Computed values

| Formula | Space group | Case | Method | Remark | Result | observed |
|---|---|---|---|---|---|---|
| alpha-GaAgO2 | R-3m | Hg_Ag defect, 25% Hg | DFT-HSE06 | - | computed largest spacing between adjacent energy levels near the Fermi level 0.949 eV; computed energy of the lowest unoccupied state relative to the highest occupied state 0.000 eV | undoped GaAgO2 (α, R-3m): band gap = 2.4 eV |
| MgTa2O6 | P42/mnm | Ca substituting for Ta, 1 in 8 | DFT-PBEsol | doubtful: the moment doesn't fit the electron count, so bands are partly filled on this k-mesh | net μ_spin per cell 1.891 μ_B; maximum spin magnetic moment on a single atom 0.479 μ_B | - |
| Al3NP2 | Imm2 | C_N defect, 1 in 9 | DFT-r2SCAN | - | a-axis lattice constant 3.553 Å; lattice parameter b 10.93 Å; unit-cell parameter c 5.117 Å; average nearest-neighbor distance at the 4-coordinate dopant site 1.958 Å; change in average atomic volume 0.279 % | - |
| MnFeSi2 | Fm-3m | Cu substituting for Mn, 1 in 8 | r2SCAN+rVV10 | - | mean density of states in a window of roughly ±0.4 eV centred on EF 0.549 states/eV per atom | - |
| VO2 | Cmcm | (100) surface, 8.4 Å film | DFT-r2SCAN | - | surface formation energy 1.4 J m⁻² | - |
| SnAg3 | P6_3/mmc | (0001) surface, 9.5 Å film | DFT (LDA) | - | mean density of states in a window of roughly ±0.2 eV centred on EF 0.303 states/eV per atom | - |
| U2Rh2In | P4/mbm | - | DFT-HSE06 | - | mean density of states in a window of roughly ±0.2 eV centred on EF 0.586 states/eV per atom; spin polarisation near the Fermi level 23.14 %; maximum spin magnetic moment on a single atom 1.887 μ_B | - |
| HfNAt | Pmmn | two-dimensional structure, 2 layers | sX-LDA | - | computed energy band gap 1.6 eV | - |